At the a mean-field microkinetic model on rev-vdW-DF2 (worse than guessing on published processes) level, thermal ALD of RuSi on Ru/Si-terminated CsCl-type RuSi(110) from Ru(acac)2(CO)2, then SiH3N(CH3)2 (doses: 10 Pa for 2 s then 100 Pa for 10 s, with 5 s purges, acac: acetylacetonate) (remark: this model missed its lab check; the model has no sink for the precursor's carbon, so any that stays limits growth; saturation is unsure, as dense layers rebuild the surface; no growth of RuSi, with solid SiO2 favoured; that may be false, as this functional puts deposition too far uphill) shows a net areal density of Ru atoms added per cycle at 200 °C of 0.00 atoms/nm² and a net areal density of Si atoms added per cycle at 200 °C of 0.00 atoms/nm².

According to ωB97X-D3(BJ), gaseous WCl5(NHMe2) (name: pentachloro(dimethylamine)tungsten) has a Hirshfeld charge of the tungsten atom of 0.48 e, a minimum Hirshfeld charge on a single Cl atom of -0.19 e, a maximum Cl partial atomic charge (Hirshfeld) of -0.09 e, a Hirshfeld charge on the dimethylamine ligand of 0.24 e, a Hirshfeld spin population ρ$_{spin}$(W) of 0.76 and a lowest Hirshfeld spin population among the chlorine atoms of -0.01.

According to DFT-HSE06, B on Si's site next to interstitial Co in diamond cubic Si in Fd-3m (charge 0, spin 1, about C3v symmetry, nucleus: Si with 4 Si at 2.36 to 2.39 Å and 1 Co at 2.79 Å, 2.79 Å from the atom with the most spin, mean of 3 alike) (remark: the isotropic part lacks core polarization) has an isotropic part of the ²⁹Si hyperfine tensor of -11.8 MHz and an anisotropic part b of the silicon-29 hyperfine interaction (where A∥ = a + 2b) of -0.86 MHz.

According to RPBE//rev-vdW-DF2, CH$_{2}$N(a) → HCN(a) + H(a) on the Si-terminated (111) face of NiSi$_{2}$ (remark: not checked against measurements) has a reaction energy for separately adsorbed reactants and products of 0.60 eV.

According to LAK on r2SCAN geometries, an O atom (bonded to 1 In, 1 Ga and 1 Zn; 2.44 Å from the defect) at interstitial H (charge -1; as a hydroxyl; nearest metals Zn at 2.4 Å, Zn at 2.4 Å, Ga at 3.1 Å, In at 3.4 Å and Ga at 3.4 Å) in amorphous In-Ga-Zn-O (In:Ga:Zn = 1:1:4) (remark: such values missed their lab check; a learned potential made the glass; metals trap two of the electrons, and in HSE06 such forms are almost never as stable as charge +1) has a ¹⁷O quadrupole coupling constant (C_Q) of 4.35 MHz.

At the ωB97M-V/SMD//B3LYP-D4 with 12 explicit outer waters plus a DLPNO-CCSD(T) correction found without them level, the dissociation of [Si(C$_{6}$H$_{4}$O$_{2}$)(OH)$_{3}$]⁻ into [SiO(C$_{6}$H$_{4}$O$_{2}$)(OH)$_{2}$]²⁻ and H⁺ in water (ligand, in any protonation state: catecholate) (remark: the same calculation in ωB97M-V/SMD missed its lab check; the method's mean absolute error on like measurements is 1.9 log units) shows an ionisation constant pKa at 25 °C of 13.1.

According to r2SCAN+rVV10, Pt(acac)2 adsorbed on hydroxylated α-Al2O3(0001), with 15.3 bridging OH per nm² (coverage 0.73 per nm², intact) (remark: not checked against measurements) has an adsorption energy E$_{ads}$ (negative = exothermic) of -1.63 eV.

At the B2GP-PLYP-D3(BJ)//ωB97X-D3(BJ) level, the gas-phase dissociation CH2=C=O → CH2C + O (parent molecule: ketene) (remark: not checked against measurements) shows a dissociation energy at 0 K of 7.33 eV.

According to DFT-HSE06, indium-site magnesium (MgIn) in In$_{3}$AlAs$_{4}$ in P$\bar{4}$3m, No. 215 (ordered alloy, chemical potentials referenced to the elemental phases) (remark: not checked against measurements) has a defect formation energy at mid-gap of -0.05 eV, a most stable charge state with the Fermi level at midgap of -1 e and a defect formation energy at the valence band maximum (q = -1) of 0.47 eV.

At the r2SCAN + spin-orbit coupling level, YCo$_{2}$B$_{2}$ in I4/mmm, No. 139 (remark: not checked against measurements) shows an electron-phonon interaction constant lambda of 0.231, a λ$_{tr}$ (∥ a) of 0.231, a transport electron-phonon coupling strength λ$_{tr}$ for current along c of 0.257 and a logarithmic average phonon frequency ω$_{log}$ of 32.4 meV.

According to rev-vdW-DF2 with HSE06 band edges, O on P's site in zinc-blende InP in F-43m (with the pure elements as reservoirs) (remark: not checked against measurements) has a defect formation energy at mid-gap of -1.13 eV and a most stable charge state with the Fermi level at midgap of 1 e.

At the optB88-vdW//rev-vdW-DF2 level, surface decomposition of SiBrCH₃* to SiCH₃* + Br* on the Si termination of tetragonal-phase WSi₂(112) (remark: not checked against measurements) shows a reaction energy for separately adsorbed reactants and products of -0.27 eV.

According to PBEsol ΔSCF on r2SCAN geometries, oxygen-site carbon (CO) in baddeleyite-type hafnium oxide (charge +4, on the O site with 3 Hf at 2.04 to 2.14 Å, atom: Hf with 6 O at 2.07 to 2.22 Å and 1 C at 2.38 Å, 2.2 Å from the defect) (remark: such values missed their lab check, which had only other elements; the frozen core may make Hf's shifts 10 to 20% too large) has a Hf 4f core-electron binding energy shift (ΔCEBE) relative to the pristine lattice of 0.64 eV.

According to DFT (LDA), perovskite-phase SrTiO$_{3}$ with Ba occupying 3 of the Sr sites in 8 formula units (one quasi-random cell, stress-free, space group Cm, pseudocubic axes a ≤ b ≤ c, single domain at 0 K and fixed strain) (remark: the same calculation in r2SCAN+rVV10 missed its lab check; functionals disagree over twofold along one direction; the cell is polar, so this may be a frozen ferroelectric's response; omits the quantum motion that keeps real SrTiO3 non-polar) has an orientationally averaged static dielectric constant of 308, a total (electronic + ionic) dielectric constant along a of 351, a static relative permittivity along the b axis of 286 and a static dielectric constant along c of 286.

According to LDA on r2SCAN+rVV10 geometries, the 180° DW on (11$\bar{2}$0) in wurtzite-type Al$_{0.833}$Sc$_{0.083}$Y$_{0.083}$N (armchair polarity-inversion boundary, single sample of random alloy occupancy over 240 sites) (remark: not checked against measurements) has a σ$_{DW}$ of 250 mJ/m² and a mean DW migration barrier, planar wall, per step of 223 mJ/m².

According to HISS, a Si vacancy near the interface of Si3N4 on Si(001) (3.8 Å into the Si from interface 2, at a site bonded to 4 Si, Fermi level at the VBM of Si, against Si) (remark: one site in one model; includes a wider rearrangement of the stack; not checked against measurements) has a formation energy for a defect charge of 0 of 3.56 eV, a formation energy for a defect charge of -1 of 4.49 eV and a formation energy for a defect charge of -2 of 6.10 eV.

At the DFT (LDA) level, perovskite SrZrO3 ((110) film at -2% biaxial strain, space group Pnma, pseudocubic axes a ≤ b, single domain at 0 K and fixed strain) (remark: not checked against measurements) shows an out-of-plane dielectric constant between fields of ±1 MV/cm of 31.8, an out-of-plane induced polarization at 1 MV/cm of 2.72 μC/cm2 and a stored energy density at an out-of-plane field of 1 MV/cm of 1.37 J/cm³.

According to RPBE on r2SCAN geometries, lithium at an interstitial site ($\mathrm{Li_{i}}$) in tantalum disilicide (TaSi$_{2}$) in P6$_{2}$22, No. 180 (remark: not checked against measurements) has a solution energy of Li relative to bulk Li of 2.67 eV.

At the binary-encounter-Bethe (BEB) theory on Hartree-Fock orbitals with an ωB97M-V threshold level, gaseous GeCl3(O2CH) (name: trichloro(formato)germane) (remark: not checked against measurements) shows a total cross section for ionization by electron impact at 100 eV of 15.2 Å², a total cross section for ionization by electron impact at 200 eV of 12.3 Å², a total cross section for ionization by electron impact at 500 eV of 7.30 Å² and a total cross section for ionization by electron impact at 1000 eV of 4.44 Å².

At the PBEsol + Boltzmann transport with electron-phonon scattering level, half-Heusler MgNiBi in F$\bar{4}$3m, No. 216 (remark: the same calculation in r2SCAN missed its lab check) shows a phonon-limited electrical resistivity at 295 K of 9.68 uOhm cm and a phonon-limited electron mean free path at 295 K, calculated as ρλ divided by the phonon-limited resistivity of 11.6 nm.

According to r2SCAN+rVV10, Mo3 cluster adsorbed on clean GaN(10$\bar{1}$0) (non-reacted adsorption configuration) (remark: this method missed its lab check; rests on an intact structure that is metastable against reacting with the surface) has an energy of the heaped or upright form less the flat-lying form of 1.01 eV.

According to PBE0-D3(BJ)/SMD//B3LYP-D4, the aqueous oxidation of the Si-C bond of Si(OH)3-CH2SiH3 (a cluster model of SiC or SiCO) by peracetic acid (3 more waters included explicitly, 1 mol dm⁻³ etchant, oxidation proceeds stepwise) (remark: this method missed its lab check; the change with temperature is unreliable) has a log10 of the Eyring rate constant per bond (s⁻¹) at 80 °C and 1 M etchant of -8.6.

According to DFT-r2SCAN, an O atom (bonded to 1 In, 1 Ga and 1 Zn; 2.67 Å from the defect) at an O vacancy holding one H (charge +1; as H on metal; the missing O was bonded to 3 In and 1 Zn; nearest metals In at 2.1 Å, In at 2.3 Å, In at 2.4 Å, Zn at 2.4 Å and Zn at 3.0 Å) in amorphous InGaZnO$_{4}$ (remark: such values missed their lab check; a learned potential made the glass) has a ¹⁷O quadrupole coupling constant (C_Q) of 3.21 MHz and an EFG asymmetry parameter η of 0.70.

At the DFT-r2SCAN level, the perfect dislocation of 60° character in boron nitride (BN) in F$\bar{4}$3m, No. 216 (b = 1/2⟨110⟩, line direction ⟨110⟩, slip plane (111), lowest-energy core found, periodic dislocation dipole, core separation 12 Å) (remark: not checked against measurements) shows a smallest bond angle in the nitrogen-core dislocation structure of 94 deg, a widest bond angle at the nitrogen core of 135 deg, a lowest Voronoi volume change per atom with respect to the bulk, N core of -10.4 % and a most positive relative deviation of an atom's Voronoi cell volume from its bulk value at the N core of 17.5 %.

At the rev-vdW-DF2//PBE0-D3(BJ) level, the gas-phase reaction CH3CH(CH3)NC(CH3)NC(CH3)CH3 → CH3CH(CH3)NCCH2 + CH3C(CH3)NH (remark: not checked against measurements) shows a ΔH_298K of reaction of 124.0 kJ/mol.

According to r2SCAN-D4//PBE0-D3(BJ), the gas-phase reaction GaCl(OH)2 → Ga(OH)2 + Cl (remark: not checked against measurements) has a bond dissociation energy at 298 K (as an enthalpy) of 409.5 kJ/mol.

At the DFT-r2SCAN level, an O vacancy in amorphous Ga-Zn oxide (Ga:Zn = 1:1) (162-atom sample no. 4, Fermi level at the conduction band minimum, against ½O2) (remark: a learned potential made the glass; not checked against measurements; corrected for the glass's own relaxation) shows a formation energy of the most stable site plus percolation barrier for migration, charge +2 of 4.54 eV.

According to DFT-PBEsol, the band of the bend of GeH bonded to two Ge and Si (2 modes per cell) at the reacting site before the step Si-H* + Hf(NMe2)4 → Si-Hf(NMe2)3* + HNMe2 on H-terminated Si$_{0.5}$Ge$_{0.5}$(100)-(2×1) (one H per dimer atom) (cell covering 1.2 square nanometres) (remark: one random arrangement of the alloy) has a harmonic freq. (intensity-weighted avg.) of 530 cm^-1.

According to DFT-PBEsol, perovskite CaTiO3 with 1 Nb for Ti and 1 N for O in 8 formula units (lowest arrangement found, stress-free, space group P1, pseudocubic axes a ≤ b ≤ c, single domain at 0 K and fixed strain) (remark: the same calculation in r2SCAN+rVV10 missed its lab check; functionals disagree on how polar it is; the cell is polar, so this may be a frozen ferroelectric's response; r2SCAN+rVV10 overestimates undoped CaTiO3's permittivity) has a smallest principal component of the static permittivity tensor of 94.6, an intermediate principal value of the static permittivity tensor of 145 and a largest principal static dielectric constant of 209.

At the r2SCAN+rVV10 level, Ti(OiPr)4 adsorbed on Ru(0001), with a full layer of H in fcc hollows (molecularly adsorbed at 0.63 per nm²) shows a deformation energy of the surface of 0.01 eV, an E(adsorbate in adsorbed geometry) − E(relaxed free adsorbate) of 0.05 eV, an interaction energy of the strained adsorbate and surface in the distortion/interaction analysis of -1.26 eV and a nonlocal dispersion contribution to the adsorption energy of -0.97 eV.

According to DFT-r2SCAN, a Σ = 13 (510)[001] symmetrical tilt grain boundary decorated with aluminum in face-centred cubic Cu (segregant areal density 1.02 nm^-2) (remark: this method missed its lab check) has a most negative segregation energy among the sites, from the most stable site in bulk Cu (negative = attractive) of -0.18 eV.

According to harmonic transition-state theory on r2SCAN+rVV10//rev-vdW-DF2, the reaction CHCHO* → CHCO* + H* on Rh(211) (remark: the same calculation in rev-vdW-DF2 missed its lab check on barriers; the slab's lower magnetic state isn't used) has a lg(k$_{fwd}$/s⁻¹) at 200 °C of 7.0, a lg(k$_{fwd}$/s⁻¹) at 300 °C of 8.1, a lg(k$_{fwd}$/s⁻¹) at 400 °C of 8.8 and a log10 of the site-normalized backward rate constant in s⁻¹ at unit coverages, 300 °C of -0.3.